{"formula": "Hf2ZrVN4", "sg": "Pmmm", "xc": "MACE-MPA-0 (machine-learned potential)", "lowest optical phonon at the zone centre (negative if imaginary) [cm⁻¹]": 71.67}
{"formula": "Ta5VIrSb", "sg": "Pmm2, no. 25", "xc": "DFT-PBEsol", "lowest optical phonon at the zone centre (negative if imaginary) [cm⁻¹]": 78.41}
{"formula": "GaAlPAs", "sg": "P3m1", "xc": "DFT-PBEsol", "lowest optical phonon at the zone centre (negative if imaginary) [cm⁻¹]": 75.97}
{"formula": "La2Fe2Ag", "sg": "Cmmm, no. 65", "xc": "MACE-MPA-0 (machine-learned potential)", "lowest optical phonon at the zone centre (negative if imaginary) [cm⁻¹]": 55.05}
{"formula": "ZrW2NbC4", "sg": "C2/m, no. 12", "xc": "SevenNet-0 (machine-learned potential)", "lowest optical phonon at the zone centre (negative if imaginary) [cm⁻¹]": 40.40}
{"formula": "CH4", "sg": "I-43m", "case": "at 1.5 GPa", "xc": "DFT (LDA)", "remark": "doubtful: the pseudopotential, basis or grid may have caused an error", "lowest optical phonon at the zone centre (negative if imaginary) [cm⁻¹]": 272.2}
{"formula": "V8Ni", "sg": "I4/mmm, no. 139", "xc": "MEAM (force field)", "lowest optical phonon at the zone centre (negative if imaginary) [cm⁻¹]": 121.2}
{"formula": "WCu7", "sg": "Fm-3m, no. 225", "xc": "DFT-PBEsol", "lowest optical phonon at the zone centre (negative if imaginary) [cm⁻¹]": 71.07}
{"formula": "Ba2UCoS6", "sg": "Fm-3m, no. 225", "xc": "SevenNet-l3i5 (machine-learned potential)", "lowest optical phonon at the zone centre (negative if imaginary) [cm⁻¹]": 29.61}
{"formula": "C32H34N2O2Te2", "sg": "P-1, no. 2", "xc": "rVV10", "lowest optical phonon at the zone centre (negative if imaginary) [cm⁻¹]": 32.39}
{"formula": "C2H2N2S2", "sg": "Pbca", "case": "at 3 GPa", "xc": "CHGNet 0.3.0+D3(BJ) (machine-learned potential)", "lowest optical phonon at the zone centre (negative if imaginary) [cm⁻¹]": 32.87}
{"formula": "C12H4Br4O2", "sg": "P2_1/c, no. 14", "case": "pressure: 2 GPa", "xc": "HSE06+D3(BJ)", "lowest optical phonon at the zone centre (negative if imaginary) [cm⁻¹]": 42.17}
{"formula": "Cd6Ni", "sg": "R-3, no. 148", "xc": "DFT-PBEsol", "lowest optical phonon at the zone centre (negative if imaginary) [cm⁻¹]": 63.52}
{"formula": "Ni3In2Te2", "sg": "C2/m", "xc": "PET-OMat-S (machine-learned potential)", "lowest optical phonon at the zone centre (negative if imaginary) [cm⁻¹]": 62.01}
{"formula": "Zn2SnSe4", "sg": "I-42m, no. 121", "xc": "DFT-PBEsol", "lowest optical phonon at the zone centre (negative if imaginary) [cm⁻¹]": 68.85}
{"formula": "NbPtSe2Te2", "sg": "P-3m1, no. 164", "xc": "rVV10", "lowest optical phonon at the zone centre (negative if imaginary) [cm⁻¹]": 26.87}
{"formula": "InTi4NiSe8", "sg": "F-43m, no. 216", "xc": "PET-OMat-S (machine-learned potential)", "lowest optical phonon at the zone centre (negative if imaginary) [cm⁻¹]": 71.71}
{"formula": "CsAgCdS2", "sg": "P2/c", "xc": "PET-OMAD-S (machine-learned potential)", "lowest optical phonon at the zone centre (negative if imaginary) [cm⁻¹]": 30.07}
{"formula": "NaHgPbSb", "sg": "F-43m, no. 216", "xc": "vdW-DF3-opt2", "lowest optical phonon at the zone centre (negative if imaginary) [cm⁻¹]": 55.49}
{"formula": "NdCuPb", "sg": "P63/mmc", "xc": "SevenNet-0 (machine-learned potential)", "remark": "not the ground state", "lowest optical phonon at the zone centre (negative if imaginary) [cm⁻¹]": -54.22}
{"formula": "Pt2AgCu2", "sg": "I4mm, no. 107", "xc": "PET-OMat-S (machine-learned potential)", "lowest optical phonon at the zone centre (negative if imaginary) [cm⁻¹]": 75.67}
{"formula": "Ag2LiSbTe4", "sg": "I-42m, no. 121", "xc": "MACE-MPA-0 (machine-learned potential)", "lowest optical phonon at the zone centre (negative if imaginary) [cm⁻¹]": 30.97}
{"formula": "Fe2NiSn", "sg": "P4/mmm, no. 123", "xc": "DFT-PBEsol", "lowest optical phonon at the zone centre (negative if imaginary) [cm⁻¹]": 133.1}
{"formula": "Na2BiSbO4", "sg": "C2, no. 5", "xc": "DFT-PBEsol", "lowest optical phonon at the zone centre (negative if imaginary) [cm⁻¹]": 70.61}
{"formula": "TiCo2Sn", "sg": "P4/mmm, no. 123", "case": "under biaxial strain of -1% in the (001) plane", "xc": "DFT-r2SCAN", "lowest optical phonon at the zone centre (negative if imaginary) [cm⁻¹]": 137.8}
{"formula": "Pt5InGe", "sg": "P4/mmm", "xc": "DFT-HSE06", "lowest optical phonon at the zone centre (negative if imaginary) [cm⁻¹]": 67.23}
{"formula": "Sr2FeZnO6", "sg": "Fm-3m, no. 225", "xc": "CHGNet 0.3.0 (machine-learned potential)", "lowest optical phonon at the zone centre (negative if imaginary) [cm⁻¹]": -116.6}
{"formula": "Zr2Cu3AgGe4", "sg": "C222, no. 21", "xc": "PET-OMAD-S (machine-learned potential)", "lowest optical phonon at the zone centre (negative if imaginary) [cm⁻¹]": 27.68}
{"formula": "CaAl2ZrO6", "sg": "R32, no. 155", "xc": "DFT-PBEsol", "lowest optical phonon at the zone centre (negative if imaginary) [cm⁻¹]": -197.0}
{"formula": "CaGa2Bi2", "sg": "P6_3/mmc, no. 194", "xc": "DFT-HSE06", "lowest optical phonon at the zone centre (negative if imaginary) [cm⁻¹]": 30.61}
{"formula": "Pt2Al3", "sg": "P-3m1, no. 164", "case": "-2.4% strain applied along the [0001] axis", "xc": "DFT-r2SCAN", "lowest optical phonon at the zone centre (negative if imaginary) [cm⁻¹]": 115.0}
{"formula": "C5H8F4N2O", "sg": "C2/c, no. 15", "case": "pressure: 0.5 GPa", "xc": "PET-OMat-S+D3(BJ) (machine-learned potential)", "lowest optical phonon at the zone centre (negative if imaginary) [cm⁻¹]": 42.65}